Simulation summary

Formula & Symmetry & Case & Method & Remark & Result \\
\hline
gaseous In(NHMe) & - & name: (methylamido)indium & ωB97M-V//ωB97X-D3(BJ) & - & N 2p character of the vertically ionized orbital 79 %; H 1s character of the vertically ionized orbital 10 %; In 5p character of the vertically ionized orbital 7 %; r_rms (ionized orbital, vertical ionization) 1.4 Å \\
CHCOH(ads) on Cu(111) & - & - & r²SCAN+rVV10//rev-vdW-DF2 & the same calculation in rev-vdW-DF2 missed its lab check on binding energies & harmonic Gibbs free energy of adsorption at 10 Pa and 200 °C -1.06 eV; harmonic Gibbs free energy of adsorption at 10 Pa and 300 °C -0.78 eV; harmonic Gibbs free energy of adsorption at 10 Pa and 400 °C -0.51 eV \\
the gas-phase dissociative ionization e⁻ + SiF2ClBr → SiF2Br⁺ + Cl + 2 e⁻ & - & - & CCSD(T)//ωB97X-D3(BJ) & not checked against measurements & thermochemical onset at 0 K 13.23 eV \\
gas-phase reaction ZnMe(acac) → Zn(acac) + Me & - & acac: acetylacetonato & a collision-limit estimate on ωB97M-V//PBE0-D3(BJ) & not checked against measurements & log10(k∞,max/s⁻¹) at 200 °C -17.0; log10(k∞,max/s⁻¹) at 300 °C -10.9; log10(k∞,max/s⁻¹) at 400 °C -6.7 \\
N2(a) → 2 N(a) over Mo(110) predosed with B to 23.2 atoms/nm² & - & lateral cell area: 1.12 nm² & r²SCAN+rVV10//rev-vdW-DF2 & the same calculation in rev-vdW-DF2 missed its lab check on clean surfaces' barriers & reaction barrier measured from the adsorbed reactant 0.22 eV; activation barrier for the back reaction starting from separately adsorbed products 2.58 eV; transition-state energy relative to the gas-phase reactant -0.10 eV; TS energy shift, covered minus clean surface, gas-referenced 1.01 eV \\
HF-aided reaction of Si(NH2)3-NHSiH3 (SiN cluster model) with liquid water to break the Si-N bond & - & 3 additional explicit H₂O, etchant at 1 mol L⁻¹, associative reaction path & PBE0-D3(BJ)/SMD//B3LYP-D4 & this method missed its lab check; ωB97M-V's Si-N barriers are far below those from measured etch rates & effective activation Gibbs energy at 25 °C (maximum rise above the lowest preceding minimum, reactants included) 35.5 kJ/mol; log₁₀(k_TST/s⁻¹) per bond (25 °C, [etchant] = 1 M) 6.6 \\
bare Co(0001) & - & reaction Ru(EtCp)2 → C14H17Ru* + H* (by C-H scission; Ru(EtCp)2 = bis(ethylcyclopentadienyl)ruthenium) at a full inhibitor layer of aniline (bound by aniline → C6H6N* + ½ H2; 2.0 per nm²), less one molecule per cell,, 1.47 nm² cell & r²SCAN+rVV10 & an unconfirmed saddle & Bader charge on the reacting Co atom in the transition state 0.00 e; Bader charge on the reacting C atom in the transition state -0.36 e; Bader charge on the reacting H atom in the transition state -0.03 e \\
wurtzite ZnO with Mg on 33.3% of the cation sites & - & (0001) film at -1% biaxial strain, one quasi-random Zn32Mg16O48 cell & r²SCAN+rVV10 & this method missed its lab check & electronic dielectric constant in the basal plane 3.65; electronic contribution-only relative permittivity ε∞,33, 3 ∥ c 3.74 \\
rearranged form of bare C54-TiSi2(001), after adsorbing 5.1 Cl per nm² & - & A = 1.57 nm² per surface cell & r²SCAN+rVV10 & a rebuilt layer, which a real surface needn't reach; from a provisional projection & ⟨ICOHP⟩ before modification (intact back bonds to Si and Ti, surface Ti receiving 1 added Cl) -1.90 eV; bond-averaged ICOHP after surface treatment for the surviving backbonds to Si and Ti of a surface Ti atom with 1 newly attached Cl -1.46 eV \\
BaRu4Sb12 & Im-3 & DFT-r2SCAN optimised crystal structure & HSE06 & - & mean Fermi velocity vF 3.71 ×10⁵ m/s \\
monoclinic (P21/c) Hf0.5Zr0.5O2 with Sr on 3.12% of the cation sites and compensating vacancies on 1.56% of the O sites & - & clamped to the polar phase's (001) plane at 0% biaxial strain, in its own lowest orientation, one quasi-random Zr16Hf15SrO63 cell & PBEsol & not checked against measurements & min(apc, bpc, cpc) 5.040 Å; median of the three pseudocubic lattice parameters 5.253 Å; long-axis lattice parameter of the pseudocubic cell 5.287 Å \\
Si & Fd-3m & Lomer edge dislocation with an La interstitial, Burgers vector 1/2⟨110⟩, line along ⟨110⟩, glide plane (001), core structure: 5/7 ring, one defect per 15.4 Å of line & dielectric-dependent r²SCAN hybrid on r²SCAN geometries & the same calculation in r2SCAN missed its lab check; the clean core has a lower form, which was corrected for; the crystal between the cell's cores is strongly sheared & segregation energy to the dislocation for charge state +1, sign chosen so that positive means attraction 4.11 eV \\